Calculated properties

PBEsol gives Rb2KTlCl4 [P2/m] (in the Rb2KTlBr4 lattice) an average electronic part of the relative permittivity of 2.610, a directionally averaged long-wavelength refractive index of 1.615 and a lowest zone-center optical phonon frequency (negative if imaginary) of 11.34 1/cm.